RPBE predicts that Zn diffusion along the Σ5 (310)[001] symmetric tilt grain boundary in fcc Rh (remark: the same calculation in r2SCAN missed its lab check) has a migration barrier of the pair of substitutional Zn and a vacancy on Rh sites (along [001]) of 0.88 eV, a migration barrier of the pair of substitutional Zn and a vacancy on Rh sites (along [1-30]) of 0.88 eV and a migration barrier of the Zn interstitial or interstitialcy (along [001]) of 1.38 eV.